DFT results

Calculations on a neutral Li-on-Cd antisite in Li3Cd [Fm-3m] (32-atom cell, Li-rich) with DFT (PBEsol) yield a formation energy of 0.0 eV. With DFT (r2SCAN), we obtain for a V_{O}^× center (next to 1 Nb) in tetragonal perovskite KNbO3 (30-site supercell, all Δμ = 0 relative to the elemental phases) a formation energy of 6.0 eV. Calculations on a Sn_{Si}^× center (site 1 of 2) in SnSi6Ge7 [R3, rhombohedral] (28-site supercell, all Δμ = 0 relative to the elemental phases) with r2SCAN+rVV10 (remark: doubtful: it includes the strain energy of another functional's geometry) yield a formation energy of 0.2 eV. With DFT (PBEsol), we obtain for a V_{Ga}^× center in GaAs (supercell of 32 atoms, under arsenic-rich conditions) a formation energy of 2.7 eV. With optB88-vdW, we obtain for a neutral Te vacancy in W2S2SeTe [P3m1] (24-atom cell, from the pure elements) (remark: doubtful: it includes the strain energy of another functional's geometry) a formation energy of 1.0 eV. Calculations on a H_{i}^× center in fluorite CaF2 (supercell of 24 atoms, under calcium-rich conditions) with SevenNet-0+D3(BJ) (machine-learned potential) yield a formation energy of 2.3 eV. With SevenNet-l3i5 (machine-learned potential), we obtain for a neutral Co vacancy in CoAl [R-3m] (32-atom cell, Al-rich) a formation energy of 0.5 eV. Calculations on a V_{S}^× center in chalcopyrite CuAlS2 (32-site supercell, all Δμ = 0 relative to the elemental phases) with PET-OMat-S (machine-learned potential) yield a formation energy of 3.3 eV. Calculations on a V_{Cu}^× center in Cu (27-site supercell, all Δμ = 0 relative to the elemental phases) with PW91 (remark: doubtful: it includes the strain energy of another functional's geometry) yield a formation energy of 1.1 eV. In the lab, Cu (Fm-3m) shows a vacancy formation energy of 1.17 eV (formation entropy assumed 1.5k, dilatometry and X-ray diffraction). With PBE+D4, we obtain for a V_{B}^× center in wurtzite BP (supercell of 36 atoms, under phosphorus-rich conditions) (remark: doubtful: it includes the strain energy of another functional's geometry) a formation energy of 3.1 eV. Calculations on a neutral Co-on-Ti antisite in Ti3Co3Ge2Si [P3] (27-atom cell, from the pure elements) with MACE-MPA-0 (machine-learned potential) yield a formation energy of 1.6 eV. Calculations on a V_{W}^× center (site 3 of 3) in ZrWN2 [P3, trigonal] (36-site supercell, all Δμ = 0 relative to the elemental phases) with DFT (PBEsol) yield a formation energy of 3.6 eV. Calculations on an In_{Sc}^× center in ordered Sc0.5In0.5N [R-3m, rhombohedral] (28-site supercell, all Δμ = 0 relative to the elemental phases) with DFT (PBE) yield a formation energy of 4.5 eV. With DFT (PBE), we obtain for a V_{Sr}^× center in SrHfMoO6 [F-43m, cubic] (36-site supercell, all Δμ = 0 relative to the elemental phases) (remark: doubtful) a formation energy of 7.7 eV. Calculations on a V_{P}^× center (site 1 of 6) in ordered In0.5Ga0.5P [P3m1, trigonal] (36-site supercell, all Δμ = 0 relative to the elemental phases) with PET-OMat-S (machine-learned potential) yield a formation energy of 1.9 eV. Calculations on a V_{Si}^× center in HfPtSi [F-43m, cubic] (24-site supercell, all Δμ = 0 relative to the elemental phases) with MACE-MPA-0+D3(BJ) (machine-learned potential) yield a formation energy of 3.4 eV.